Simulation summary

DD-PBE0 on HSE06 geometries predicts that a vacancy on the Ge sublattice in rutile germanium dioxide (charge -2, spin 1, about Ci symmetry, nucleus: Ge with 6 O at 1.85 to 1.90 Å, 1.9 Å from the atom with the most spin, mean of 2 alike) has a ⁷³Ge quadrupolar coupling constant of 14.1 MHz and a Voronoi spin population of the atom of -0.008 electrons.